Calculated properties

## Hf2TaS4Se2 (C2/m), sheet, 2 layers
r2SCAN+SOC results
density of states within about 0.2 eV of the Fermi level: 0.336 states/eV per atom

## ordered Zr0.25Ti0.75N (I4/mmm, No. 139), (100) facet, 8.6 Å thick
DFT-PBEsol results
density of states within about 0.2 eV of the Fermi level: 0.490 states/eV per atom

## NbRu3Ge2 (P4/mmm), (110) surface, 10.6 Å film
hybrid DFT (HSE06) results
density of states within about 0.2 eV of the Fermi level: 0.266 states/eV per atom

## Bi3Sr4Ba2O2 (I4/mmm, No. 139), (100) facet, 7.6 Å thick
HSEsol results
density of states within about 0.2 eV of the Fermi level: 0.513 states/eV per atom

## Ag2Cu3Al8 (Cmmm), (110) surface, 13.7 Å film
AM05 results
density of states within about 0.2 eV of the Fermi level: 0.327 states/eV per atom

## La4Ba (I4/mmm, No. 139), (101) facet, 7.3 Å thick
DFT (r2SCAN) results
density of states within about 0.2 eV of the Fermi level: 1.686 states/eV per atom

## alpha-Ti (P63/mmc, No. 194), (10-11) facet, 19.8 Å thick
TASK results
density of states within about 0.2 eV of the Fermi level: 1.002 states/eV per atom

## MnCo4Al5 (P4/mmm), (101) surface, 11.1 Å film
DFT-PBEsol results
density of states within about 0.2 eV of the Fermi level: 0.658 states/eV per atom
spin polarisation near the Fermi level: -23.79 %
largest spin moment on one atom: 2.804 μB

## AgCaGe2, (010)-oriented slab, about 8 Å thick, orientation given in the ordered crystal's axes, with gold in place of the outermost silver
DFT (r2SCAN) results
density of states within about 0.2 eV of the Fermi level: 0.434 states/eV per atom

## SmScSi (I4/mmm)
hybrid DFT (HSE06) results
density of states within about 0.2 eV of the Fermi level: 0.260 states/eV per atom
spin polarisation near the Fermi level: 56.32 %
largest spin moment on one atom: 5.832 μB

## Al6Ni3Pt (P3m1, No. 156), (11-20) facet, 6.1 Å thick
SG4 results
remark: doubtful
density of states within about 0.2 eV of the Fermi level: 0.496 states/eV per atom

## RuRh2Pt6 (C2/m), (100) surface, 8.2 Å film
DFT-PBEsol results
density of states within about 0.2 eV of the Fermi level: 1.893 states/eV per atom

## Hf8Si (I4/mmm, No. 139)
MS0 results
density of states within about 0.2 eV of the Fermi level: 0.888 states/eV per atom

## BiSc2O2 (I4/mmm, No. 139)
DFT-PBEsol results
density of states within about 0.2 eV of the Fermi level: 0.114 states/eV per atom
shear modulus (Hill average): 37.78 GPa
Young's modulus (Hill average): 98.65 GPa
elastic constant C11: 166.7 GPa
elastic constant C12: 89.30 GPa
elastic constant C13: 34.90 GPa

## AuPt5V4 (P4/mmm, No. 123)
r2SCAN+SOC results
density of states within about 0.2 eV of the Fermi level: 0.646 states/eV per atom

## PdLaP (P63/mmc, No. 194)
HISS results
density of states within about 0.2 eV of the Fermi level: 0.136 states/eV per atom

## Co3Ru2 (Immm, No. 71), (001) facet, 12.6 Å thick
r2SCAN+rVV10 results
density of states within about 0.2 eV of the Fermi level: 1.018 states/eV per atom
spin polarisation near the Fermi level: -37.36 %
largest spin moment on one atom: 2.060 μB

## Zr3Se (I-4, No. 82), (100) facet, 11.0 Å thick
DFT-PBEsol results
density of states within about 0.2 eV of the Fermi level: 1.104 states/eV per atom

## NiSn4 (P4/nbm), (100) surface, 12.5 Å film
N12 results
density of states within about 0.2 eV of the Fermi level: 0.537 states/eV per atom

## AlZnCuNi (P4mm, No. 99), (110) facet, 8.2 Å thick
r2SCAN-L results
density of states within about 0.2 eV of the Fermi level: 0.398 states/eV per atom

## Y2CaTe3, (010)-oriented slab, thickness ≈ 9 Å, Mg substituted for the outermost Ca
DFT (LDA) results
density of states within about 0.2 eV of the Fermi level: 0.598 states/eV per atom

## Sc2NiIn2Sn4 (Cmmm)
DFT (r2SCAN) results
density of states within about 0.2 eV of the Fermi level: 0.504 states/eV per atom

## MnIr2Te6, (010)-oriented slab, about 8 Å thick, orientation given in the ordered crystal's axes, with ruthenium in place of the outermost iridium
DFT-PBEsol results
density of states within about 0.2 eV of the Fermi level: 0.566 states/eV per atom
spin polarisation near the Fermi level: -4.67 %
largest spin moment on one atom: 3.127 μB

## BiAs3 (R-3m, No. 166), (0001) facet, 11.0 Å thick
DFT (r2SCAN) results
density of states within about 0.2 eV of the Fermi level: 0.137 states/eV per atom